Calculated properties

Task: estimate the r2SCAN result for the (0001) surface of Hf6In2N [P-3m1] (10.2 Å film).
Answer: work function 4.32 eV

Task: estimate the r2SCAN result for the WTa2O6 (0 0 1) surface [P42/mnm] (12.7 Å film).
Answer: work function 3.74 eV